Calculated properties

Q: What does PET-MAD-S 1.6 (machine-learned potential) give for the point defect Te_Sb (site 5 of 6) in Ga5AlSb6 (gallium aluminum antimonide) (space group Pm) (1 in 12)?
A: The substitution energy is -0.04 eV.

Q: What does DFT-HSE06 give for the point defect Au_Zn (4-fold site) in La-Sc-Zn-Ga compound La2ScZn3Ga4 (space group C222) (1 in 9)?
A: The density of states within about 0.4 eV of the Fermi level is 0.318 states/eV per atom.

Q: What does DFT-r2SCAN give for the (001) VSiO3 surface (space group C2/c) (9.9 Å film) (remark: not the ground state)?
A: The mean distance to the nearest neighbour is 1.706 Å, the distance between the film's outermost nuclei is 8.443 Å and the shortest distance between two atoms is 1.592 Å.

Task: estimate the DFT-HSE06 result for Hf3Te2 (hafnium telluride) (space group I4/mmm).
Answer: density of states within about 0.4 eV of the Fermi level 0.397 states/eV per atom

Q: What does DFT-HSE06 give for a thin film exposing the (110) face of Rh-Co compound RhCo (about 9 Å thick ({100} on the underlying cubic axes), with Ni for the outermost Co)?
A: The calculated band gap is 0.00 eV.

Task: estimate the r2SCAN+SOC result for the Sc-Rh-In compound Sc3Rh2In3 (space group P-62m).
Answer: density of states within about 0.2 eV of the Fermi level 0.628 states/eV per atom

Q: What does TM give for a thin film exposing the (010) face of Mg-Co-Ga compound MgCoGa2 (about 7 Å thick (on the ordered crystal's own axes))?
A: The density of states within about 0.2 eV of the Fermi level is 0.645 states/eV per atom.

Q: What does DFT-HSE06 give for the (101) surface of Rh4Pt5Zn (space group P4/mmm) (8.1 Å film)?
A: The calculated band gap is 0.00 eV.